Simulation summary

## (2×1)-reconstructed Si(100) surface with each dimer atom capped by a single H, band of the antisymmetric deformation of CH3 bonded to C (2 modes per cell) at the reacting site after the step Si-H* + Si(nPr)Cl3 → Si-Si(nPr)Cl2* + HCl, 1.2 nm² cell
rev-vdW-DF2 results
remark: the product may have lower forms
intensity-weighted ⟨ν̃_harm⟩: 1442 cm-1